Computed values

At the PET-MAD-S 1.6 (machine-learned potential) level, TlSe-type InGaTe2 (space group No. 140) (+1% biaxial strain in the (110) plane) shows a wavenumber of the lowest-lying optical phonon at the Brillouin zone centre (negative if imaginary) of -31.16 cm-1.
At the MACE-MPA-0 (machine-learned potential) level, YScO3 (space group No. 74) shows a wavenumber of the lowest-lying optical phonon at the Brillouin zone centre (negative if imaginary) of -104.7 cm-1.